Computed values

KCeNiAcO$_6$ (F-43m) / r²SCAN+rVV10 / net magnetization 0.00 μB/atom